Computed values

r2SCAN-D4/SMD//B3LYP-D4 run on the aqueous cleavage of the Si-Si bond of Si(SiH3)2(OH)-SiH3 (a cluster model of silicon) by HF with HCl, 3 further explicit waters, etchant at 1 mol/L, its parts already together, an alternative to the lowest path found, direct path with no adduct (remark: this method missed its lab check) finished: Gibbs free energy of activation ΔG‡ at 25 °C for the greatest climb from the reactants or any previously reached minimum = 128.4 kJ mol⁻¹
rev-vdW-DF2 run on reaction Ni(iPr-dad)* → Ni(CH3CH(CH3)NCHCHNC(CH3)CH3)* + H* on Ni(111), iPr-dad: 1,4-diisopropyl-1,4-diazabutadiene finished: TS C···H distance (bond cleavage) = 1.60 Å, magnitude of the TS imaginary frequency with the slab atoms held fixed = 911 1/cm, transition-state net Bader charge of the adsorbate = -0.16 e, ZPE correction to the forward barrier = -0.20 eV
PBEsol + non-self-consistent spin-orbit coupling on rescaled r2SCAN geometries run on niobium arsenide (NbAs) (I41md), unsupported 0.59-nm-thick nanosheet with (001) faces, made, 4 atomic layers thick, inequivalent surfaces, Nb-terminated top covered by an ordered chlorine overlayer at 8.3 atoms nm⁻² finished: DOS(EF) normalised by the number of atoms in the conductor = 0.722 states/(eV atom)
r2SCAN ΔSCF on r2SCAN+rVV10 geometries run on amorphous SiO2 with 4.1 OH per nm², C atom (in C2F3O2; bonded to 2 O and C) of the adsorbed product of the step OH* + CF3COOH → O2CCF3* + H2O, coverage 0.69 per nm² (remark: its lab check passed, but had no case like this; one small patch, and a learned potential made the glass; the surface is metastable, as it has a lower form; the product may have lower forms; less sure, as electrons probably drifted into a level that the hole pulls down) finished: C 1s core-electron binding energy (CEBE) from the adsorbate-free substrate's vacuum level on a scale anchored to one measured line = 295.84 eV
rev-vdW-DF2 run on reaction Ir(CH3CH(CH2)CH3)(CO)3* → Ir(CH3C(CH2)CH3)(CO)3* + H* on Al/Ir-terminated IrAl(110) (remark: further bonds break past the saddle) finished: TS C···H distance (bond cleavage) = 1.55 Å, magnitude of the TS imaginary frequency with the slab atoms held fixed = 621 1/cm, transition-state net Bader charge of the adsorbate = -1.10 e, ZPE correction to the forward barrier = -0.16 eV
r2SCAN+rVV10 run on a free-standing (001) film of 6 cation layers cut from polar orthorhombic (Pca21) HfO2, polar axis c, with 4 H2O taken up on each face and 1 × (H⁺ taken off on the positive face and H⁺ added on the negative face) per 26 Å² cell (remark: the same calculation in HSE06 missed its lab check; some molecules are loosely bound and turn easily; sensitive to the arrangement of H; the k-mesh can miss a band edge) finished: depth of the bulk valence band maximum below the vacuum level of the positive polar face = 6.62 eV, depth of the bulk valence band maximum below the vacuum level of the negative polar face = 6.67 eV
r2SCAN ΔSCF run on amorphous InGaZnO4 of low density (5.53 g/cm³), O atom (neighbours In at 2.03 Å (which has 5 O), In at 2.09 Å (6 O), In at 2.16 Å (4 O); 3.35 Å from the defect) at an O vacancy (charge 0; the missing O was bonded to 3 In and 1 Ga; nearest metals In at 1.7 Å, Ga at 1.8 Å, In at 2.4 Å, In at 2.6 Å and Zn at 3.3 Å) (remark: not checked against measurements; a learned potential made the glass) finished: ΔBE(O 1s) relative to the O mean in the defect-free film = -1.06 eV
r2SCAN+rVV10 run on C2H6 adsorbed on the hydroxylated (10-10) surface of wurtzite ZnO carrying 3.0 terminal OH, 3.0 bridging OH and 3.0 H2O per nm², molecularly adsorbed at 0.75 per nm² (remark: not checked against measurements) finished: E_ads (negative for stable adsorption) = -0.30 eV
r2SCAN+rVV10 run on Pca2₁ HfO2 with 12.5% Y on cation sites, compensated by vacancies on 3.12% of O sites, zero external stress, single Hf28Y4O62 SQS cell, concerted ferroelectric switching by O migration across the cation layers via Pbcm finished: mean anion displacement relative to the cations = 0.760 Å, effective charge of an anion over its travel = -2.02 e
transition-state theory on rev-vdW-DF2//r2SCAN+rVV10 run on pristine Mo(110), reaction Mo(MeCp)(CO)2(NO) → O* + C8H7MoNO2* (Mo(MeCp)(CO)2(NO) = dicarbonyl(methylcyclopentadienyl)(nitrosyl)molybdenum) at a full inhibitor layer of bis(dimethylamino)dimethylsilane (bound by SiMe2(NMe2)2 → SiC6H17N2* + ½ H2; 2.0 per nm²), less one molecule per cell,, 1.54 nm² surface unit cell, gas-phase pressure of 10 Pa (remark: not checked against measurements; from a constrained structure, not a true saddle; with estimated vibrations) finished: base-10 logarithm of the reverse rate coefficient in s⁻¹ at 250 °C = -13.1, log10 of the reactive uptake coefficient at 250 °C = 0.0
RPBE//rev-vdW-DF2 run on H adatom on Ir(211) already carrying 3.7 N atoms/nm², 1.09 nm² surface supercell (remark: the same calculation in rev-vdW-DF2 missed its lab check on clean surfaces) finished: formation energy w.r.t. H2 gas = -0.27 eV, adsorption energy relative to that on the clean surface (positive = destabilized) = 0.38 eV
r2SCAN on r2SCAN+rVV10 geometries run on bare Ru(0001) surface, surface Ru atom (bonded to H and 9 Ru; level with the adsorbate-free surface's top heavy atom; one of 2 alike) beside the adsorbed product of the step Ru(EtCp)2 → C14H17Ru* + H* (Ru(EtCp)2 dissociates at a C-H bond of an ethyl's CH3), surface coverage 0.99 nm⁻² (remark: the product may have lower forms) finished: Bader atomic charge q(Ru) in the electronic ground state = 0.00 e, net Bader charge of the core-ionized ruthenium atom, core-hole charge included = -0.28 e